Calculated properties

Ta, (110) film, about 14 Å thick, with Au for the outermost Ta / PBEsol / average DOS within approximately ±0.2 eV of the Fermi level: 1.025 states/eV per atom
Nb2CS2 [R-3m], sheet, 1 layer / vdW-DF-C09 / average DOS within approximately ±0.2 eV of the Fermi level: 0.287 states/eV per atom
Rh-Co compound RhCo [#12], (100) surface plane, 8.3 Å film / PBEsol / average DOS within approximately ±0.2 eV of the Fermi level: 1.432 states/eV per atom / DOS spin polarization near EF: -11.86 % / largest on-site spin moment: 1.917 μ_B
hafnium tantalum carbide HfTa2C3 [#139], (001) surface plane, 6.7 Å film / rev-vdW-DF2 (remark: doubtful) / average DOS within approximately ±0.2 eV of the Fermi level: 0.235 states/eV per atom
IrNiSi2 [Pmc21], (010) surface, 6.0 Å film / PBE / average DOS within approximately ±0.2 eV of the Fermi level: 0.635 states/eV per atom
Ca-Ga compound CaGa2, (10-10)-oriented film, about 8 Å thick, with Al for the outermost Ga / PBEsol+D3(BJ) (remark: doubtful) / average DOS within approximately ±0.2 eV of the Fermi level: 0.697 states/eV per atom
Ag-Cu-Ni-Sn compound AgCuNiSn [#216] / LDA / average DOS within approximately ±0.2 eV of the Fermi level: 0.423 states/eV per atom / avg. Fermi velocity vF: 7.826 10⁵ m/s
ordered NiGe0.5Si0.5, (100)-oriented film, about 9 Å thick, with Pt for the outermost Ge / PBEsol / average DOS within approximately ±0.2 eV of the Fermi level: 0.495 states/eV per atom
nickel germanide NiGe, (010)-oriented film, about 10 Å thick, with Pt for the outermost Ni / r2SCAN / average DOS within approximately ±0.2 eV of the Fermi level: 0.333 states/eV per atom
bcc Fe (001) surface [#229], 5.7 Å film / r2SCAN / average DOS within approximately ±0.2 eV of the Fermi level: 0.974 states/eV per atom / DOS spin polarization near EF: -70.26 % / largest on-site spin moment: 3.188 μ_B
tantalum vanadium carbide Ta5VC6 [#12], (100) surface plane, 13.2 Å film / r2SCAN / average DOS within approximately ±0.2 eV of the Fermi level: 0.289 states/eV per atom
MoTe2 [P21/m], sheet, 1 layer / LDA (VWN) / average DOS within approximately ±0.2 eV of the Fermi level: 0.267 states/eV per atom